First-principles data

At the r2SCAN+rVV10 level, Au2 Cl30 Na8 Te5 [P-1, no. 2] shows a density ρ of 3.16 g/cm³ and an energy of cohesion of 2.73 eV/atom.

According to PET-MAD, fluorite-type NiSi$_2$ (temperature: 1200) has a difference between the highest and lowest coefficients of linear thermal expansion along the lattice axes over 300–1200 K, from molecular dynamics with a universal machine-learning interatomic potential of 0.0 ×10⁻⁶ K⁻¹.

At the B3LYP level, B15 Cu16 S32 Tl1 [P-4, no. 81] shows a formation energy of -0.40 eV/atom.

At the r2SCANh level, a neutral O vacancy in Li4Be3V3O12Cl [P-43n] shows a ΔM$_{tot}$ per vacancy of 0.00 μB.

At the r2SCAN+rVV10 level, BiBeSiBO6 [Pca21] shows a density ρ of 5.83 g/cm³, an energy relative to competing phases of 41 meV per atom and an energy of cohesion of 5.99 eV/atom.

At the DFT-r2SCAN level, the (01-12) face of Au7 Bi4 Co1 Sb12 [R-3, no. 148] (no spin) shows a surface energy σ of 0.39 J/m2.

At the r2SCAN+rVV10 level, the (010) surface of Pb2AcBr2F5 [C2/m] shows a surface energy σ of 0.20 J/m2.

At the r2SCAN+U level, O33 Sn8 W8 [P1, no. 1] shows a computed energy gap of 1.39 eV.

According to DFT-r2SCAN, the (010) face of Bi2 Sc1 Zr1 [Pnnm, no. 58] has a r2SCAN energy change on adsorption of NH$_3$ without dissociation of -1.17 eV.

According to DFT-HSE06, F4 La3 Li1 O8 Ta2 [I4$_1$/a, no. 88] has a computed direct gap E$_g$^dir of 6.67 eV.

At the DFT-r2SCAN level, O4 Sn1 Zr1 [P2/c, no. 13] shows a magnetization M of 0.00 Bohr magnetons per atom.

At the DFT-HSE06 level, BeGeP2 [I-42d] shows a computed direct gap E$_g$^dir of 1.90 eV and a computed E$_g$ (with SOC) of 1.57 eV.

According to DFT-r2SCAN, Ru6 Sc1 Si2 Ti3 [Immm, no. 71] has a density ρ of 8.46 g/cm³, an energy relative to competing phases of 54 meV per atom, an energy of cohesion of 6.27 eV/atom and a total density of states (TDOS) at E$_F$ of 0.41 per eV per atom.

According to DFT-r2SCAN, the (001) face of S4 Y3 [I4/mmm, no. 139] has a surface energy σ of 0.69 J/m2.

According to DFT-r2SCAN, BeSi2C2 [P3m1] has a density ρ of 2.84 g/cm³, an energy relative to competing phases of 301 meV per atom and an energy of cohesion of 5.63 eV/atom.

According to evGW0, O5 P1 Ta1 [P4/n, no. 85] has a computed energy gap of 6.73 eV.